DFT results

Ba2In4Ga3Bi [P-4m2, No. 115] by r2SCAN meta-GGA => DOS(E_F) (with SOC) 0.32 per eV per atom